DFT results

compound	space group	functional	bulk modulus [GPa]
Li3PS4	Pmn21	r2SCAN+rVV10	35